DFT results

crystal  symmetry  functional  remark  bulk over shear modulus  longitudinal sound speed [km/s]  transverse sound speed [km/s]  mean sound speed [km/s]  Debye temperature [K]  minimum lattice thermal conductivity [W/(m K)]
MoPt<sub>3</sub>  Pmmn, no. 59  r2SCAN meta-GGA  metallic, and in good metals electrons carry most of the heat  2.78  4.80  2.36  2.66  319  0.86
Rb<sub>2</sub>PdF<sub>5</sub>  P4/mmm, no. 123  r2SCAN meta-GGA  -  1.88  3.23  1.80  2.01  223  0.53
LaMg3Bi3  R-3  r²SCAN+rVV10  -  1.55  3.34  1.97  2.18  204  0.40
potassium tetrachloridoferrate(III) (KFeCl<sub>4</sub>)  Pnna, no. 52  r²SCAN+U+rVV10  -  2.22  3.13  1.66  1.86  182  0.39
Y<sub>5</sub>PTe<sub>5</sub>  C2/m, no. 12  r²SCAN+rVV10  metallic, and in good metals electrons carry most of the heat  1.58  4.33  2.53  2.81  270  0.54
MnNi6Ga5  Cmmm  r2SCAN meta-GGA  metallic, and in good metals electrons carry most of the heat  3.47  5.21  2.37  2.68  348  1.1
ZnFeGe<sub>2</sub>O<sub>6</sub>  C2/c, no. 15  r²SCAN+U  -  2.20  5.81  3.09  3.45  457  1.3
VWMoMn  F-43m, no. 216  r2SCAN meta-GGA  metallic, and in good metals electrons carry most of the heat  1.55  5.37  3.16  3.50  429  1.1
Nb6CoAl  Pm-3  r2SCAN meta-GGA  metallic, and in good metals electrons carry most of the heat  2.30  5.93  3.11  3.48  404  1.0
TiV<sub>2</sub>Pd  Ama2, no. 40  r2SCAN meta-GGA  metallic, and in good metals electrons carry most of the heat  1.96  5.84  3.22  3.59  437  1.1
MgTiRh<sub>2</sub>  P4/mmm, no. 123  r2SCAN meta-GGA  metallic, and in good metals electrons carry most of the heat  1.96  5.86  3.23  3.60  437  1.1
NaAu(CN3S2)2·3H2O  P-1  r²SCAN+rVV10  -  2.80  3.15  1.55  1.74  220  0.63
Ba<sub>5</sub>(AsO<sub>4</sub>)<sub>2</sub>(SO<sub>4</sub>)S  Pm, no. 6  r2SCAN meta-GGA  -  2.02  4.42  2.41  2.69  307  0.75
Ba2InAl7  P-4m2  r2SCAN meta-GGA  metallic, and in good metals electrons carry most of the heat  1.47  5.04  3.01  3.33  342  0.73
Sr<sub>2</sub>(PO<sub>4</sub>)I  P2<sub>1</sub>/c, no. 14  r2SCAN meta-GGA  -  1.86  3.73  2.09  2.32  255  0.60
NiAl<sub>2</sub>  I4/mmm, no. 139  r2SCAN meta-GGA  metallic, and in good metals electrons carry most of the heat  1.60  7.38  4.31  4.78  578  1.5
Cd(SO<sub>2</sub>)<sub>2</sub>(AsF<sub>6</sub>)<sub>2</sub>  Fdd2, no. 43  r2SCAN meta-GGA  -  1.66  2.88  1.66  1.85  230  0.60
C<sub>11</sub>H<sub>12</sub>Cl<sub>2</sub>  P-1, no. 2  r²SCAN+rVV10  -  1.59  3.52  2.06  2.28  314  0.91
BaLuFe₄O₇  P2₁  r²SCAN+U  -  3.06  5.34  2.55  2.87  357  1.0
La<sub>4</sub>Pd<sub>3</sub>Zn  Pmm2, no. 25  r2SCAN meta-GGA  metallic, and in good metals electrons carry most of the heat  4.97  3.21  1.28  1.45  146  0.36
SrCaAg  C2/m, no. 12  r2SCAN meta-GGA  metallic, and in good metals electrons carry most of the heat  2.23  3.11  1.65  1.84  167  0.33
HfMn4Ga  F-43m  r2SCAN meta-GGA  metallic, and in good metals electrons carry most of the heat  1.22  4.37  2.73  3.01  369  0.93
AgCu<sub>2</sub>TeSe  P2<sub>1</sub>/m, no. 11  r2SCAN meta-GGA  metallic, and in good metals electrons carry most of the heat  4.36  2.77  1.16  1.31  142  0.37
BiMn<sub>3</sub>O<sub>8</sub>  P4<sub>3</sub>32, no. 212  r²SCAN+U  -  1.63  5.68  3.30  3.66  468  1.3